First-principles data

intermetallic BaRhIrSn<sub>2</sub> (P4/nmm); optB88-vdW; density of states N(E) averaged over approximately E<sub>F</sub> ± 0.4 eV: 0.670 states/eV per atom
intermetallic Nb<sub>2</sub>Mo<sub>3</sub> (P4/mmm), neutral Mo monovacancy (V<sub>Mo</sub>) (site 2 of 4), 40 atoms per supercell; GGA-PBEsol; density of states N(E) averaged over approximately E<sub>F</sub> ± 0.4 eV: 0.676 states/eV per atom
intermetallic NiAu<sub>3</sub> (P4/mmm); r2SCAN+SOC; density of states N(E) averaged over approximately E<sub>F</sub> ± 0.4 eV: 0.826 states/eV per atom
La<sub>2</sub>Pd<sub>4</sub>AgSb<sub>3</sub> (lanthanum palladium silver antimonide) (P-4m2), neutral Sb monovacancy (V<sub>Sb</sub>) (5-fold site), 30 atoms per supercell; GGA-PBEsol; density of states N(E) averaged over approximately E<sub>F</sub> ± 0.4 eV: 0.482 states/eV per atom
NbW<sub>3</sub>S<sub>7</sub>Se (P3m1); GFN1-xTB (tight binding); density of states N(E) averaged over approximately E<sub>F</sub> ± 0.4 eV: 0.299 states/eV per atom
HfTi<sub>5</sub>N<sub>6</sub> (hafnium titanium nitride) (P4/mmm), neutral Hf-on-Ti antisite (Hf<sub>Ti</sub>) (site 2 of 3), 48 atoms per supercell; HSE; density of states N(E) averaged over approximately E<sub>F</sub> ± 0.4 eV: 0.323 states/eV per atom
intermetallic RhCuAl<sub>2</sub> (Fm-3m); GGA-PBEsol; density of states N(E) averaged over approximately E<sub>F</sub> ± 0.4 eV: 0.372 states/eV per atom
Sn<sub>3</sub>CuO<sub>4</sub> (tin copper oxide), As at the O position (As<sub>O</sub>) (next to 1 Cu) in a sheet, doped with 25% arsenic; r2SCAN+D3(BJ); density of states N(E) averaged over approximately E<sub>F</sub> ± 0.4 eV: 0.257 states/eV per atom
intermetallic Mg<sub>3</sub>IrAu<sub>2</sub> (P4/mmm), Cd at the Mg position (Cd<sub>Mg</sub>) (next to 4 Au, 4 Ir and 6 Mg), 1/12 substitution; GGA-PBEsol; density of states N(E) averaged over approximately E<sub>F</sub> ± 0.4 eV: 0.310 states/eV per atom
ZrTiTa<sub>2</sub>Si<sub>8</sub> (zirconium titanium tantalum silicide) (Pmm2); r²SCAN; density of states N(E) averaged over approximately E<sub>F</sub> ± 0.4 eV: 0.373 states/eV per atom
TaPt4Zn3 (P4/mmm), neutral Pt vacancy (next to 4 Pt, 4 Ta and 4 Zn), 32-atom cell; GGA-PBEsol; density of states N(E) averaged over approximately E<sub>F</sub> ± 0.4 eV: 0.365 states/eV per atom
intermetallic Mn<sub>4</sub>ZnGa<sub>19</sub> (Cm); GGA-PBEsol; density of states N(E) averaged over approximately E<sub>F</sub> ± 0.4 eV: 0.623 states/eV per atom; spin polarisation near the Fermi level: -15.83 %; largest on-site spin moment: 1.552 μB
SrYO (strontium yttrium oxide) (P-1), neutral Sr monovacancy (V<sub>Sr</sub>) (12-fold site), 36 atoms per supercell; r²SCAN; density of states N(E) averaged over approximately E<sub>F</sub> ± 0.4 eV: 0.700 states/eV per atom
paramontroseite vanadium(IV) oxide; PBEsol+U+SOC; density of states N(E) averaged over approximately E<sub>F</sub> ± 0.4 eV: 0.124 states/eV per atom; largest on-site spin moment: 1.090 μB; maximum absolute m<sub>orb</sub> over all atomic sites: 0.012 μB
intermetallic Mg<sub>2</sub>IrAl<sub>3</sub> (R-3m), neutral Mg-on-Al antisite (Mg<sub>Al</sub>), 24 atoms per supercell; MS-PBEl; density of states N(E) averaged over approximately E<sub>F</sub> ± 0.4 eV: 0.325 states/eV per atom
HfRhP (P31m), neutral Rh-on-Hf antisite, 27-atom cell; GGA-PBEsol; density of states N(E) averaged over approximately E<sub>F</sub> ± 0.4 eV: 0.528 states/eV per atom
SrCuO<sub>2</sub> (strontium copper oxide) (Cmcm), Br at the O position (Br<sub>O</sub>) (3-fold site), 1/16 substitution; GGA-PBEsol; density of states N(E) averaged over approximately E<sub>F</sub> ± 0.4 eV: 0.202 states/eV per atom
La<sub>2</sub>AuSb<sub>4</sub> (lanthanum gold antimonide) (P-4m2); revTPSS; density of states N(E) averaged over approximately E<sub>F</sub> ± 0.4 eV: 0.449 states/eV per atom
intermetallic SrMg<sub>2</sub>Y (P4/mmm); BEEF-vdW; density of states N(E) averaged over approximately E<sub>F</sub> ± 0.4 eV: 0.965 states/eV per atom
rock-salt indium(III) arsenide (Fm-3m), Mn at the In position (Mn<sub>In</sub>), 1/16 substitution; HSE; density of states N(E) averaged over approximately E<sub>F</sub> ± 0.4 eV: 0.435 states/eV per atom; spin polarisation near the Fermi level: 10.11 %; largest on-site spin moment: 4.366 μB
intermetallic LaYAuZn (P4mm), neutral Au-on-Y antisite (Au<sub>Y</sub>), 32 atoms per supercell; r2SCAN+SOC; density of states N(E) averaged over approximately E<sub>F</sub> ± 0.4 eV: 0.767 states/eV per atom
intermetallic Ti<sub>6</sub>IrPd (Pm-3); SG4; density of states N(E) averaged over approximately E<sub>F</sub> ± 0.4 eV: 1.339 states/eV per atom
intermetallic BaMgAu<sub>2</sub>Al<sub>2</sub> (P-3m1), K at the Ba position (K<sub>Ba</sub>), 1/9 substitution; GGA-PBEsol; density of states N(E) averaged over approximately E<sub>F</sub> ± 0.4 eV: 0.440 states/eV per atom
Pt2Si3 (P63/mmc); HSE; density of states N(E) averaged over approximately E<sub>F</sub> ± 0.4 eV: 0.215 states/eV per atom
Y4InSe3 (I4/mmm), neutral In vacancy, 32-atom cell; BEEF-vdW; density of states N(E) averaged over approximately E<sub>F</sub> ± 0.4 eV: 0.411 states/eV per atom
HfGaAl2 (I4/mmm), Zn substituting for Al, 1 in 18; HSE12s; density of states N(E) averaged over approximately E<sub>F</sub> ± 0.4 eV: 0.271 states/eV per atom
Ga4N3As (Pm); mBEEF; density of states N(E) averaged over approximately E<sub>F</sub> ± 0.4 eV: 0.042 states/eV per atom
Cu<sub>2</sub>HgPbS<sub>3</sub>Se (Cm); r²SCAN; density of states N(E) averaged over approximately E<sub>F</sub> ± 0.4 eV: 0.340 states/eV per atom
Ta<sub>2</sub>Mo<sub>3</sub>CrN<sub>6</sub> (tantalum molybdenum chromium nitride) (C2/m); MS-B86bl; density of states N(E) averaged over approximately E<sub>F</sub> ± 0.4 eV: 0.393 states/eV per atom
D022 tantalum trialuminide (I4/mmm), W at the Ta position (W<sub>Ta</sub>), 1/9 substitution; r²SCAN; density of states N(E) averaged over approximately E<sub>F</sub> ± 0.4 eV: 0.175 states/eV per atom
intermetallic Au<sub>2</sub>Cu<sub>3</sub>Zn<sub>3</sub> (Pmmm), Cd at the Cu position (Cd<sub>Cu</sub>) (next to 4 Au, 4 Cu and 4 Zn), 1/12 substitution; r²SCAN (remark: doubtful); density of states N(E) averaged over approximately E<sub>F</sub> ± 0.4 eV: 0.251 states/eV per atom
intermetallic Ru<sub>3</sub>PtGa<sub>4</sub> (R-3m), neutral Ga monovacancy (V<sub>Ga</sub>) (8-fold site), 32 atoms per supercell; HSE12 (remark: doubtful: the average over energy may be far from the value at the Fermi level itself, and can even change the other way); density of states N(E) averaged over approximately E<sub>F</sub> ± 0.4 eV: 0.261 states/eV per atom